* sapphire (alumina), Te on the O site, spin-polarized, total moment 0 μB at charge state +2 and 1 μB at charge state +1: HSE mass-weighted structural difference ΔQ = (Σ mi ΔR_i²)^½ between charge states +2 and +1 2.60 amu^½ Å, peak atomic displacement for the +2/+1 charge-state pair 0.24 Å